First-principles data

DFT-r2SCAN predicts that Fe₄Ru₈MgInGa₂ in I4/mmm, No. 139 (remark: doubtful: it includes the strain energy of another functional's geometry) has a mixing enthalpy with respect to P4/mmm Fe₂Ru₄InGa and P4/mmm Fe₂Ru₄MgGa of 0.498 meV/atom.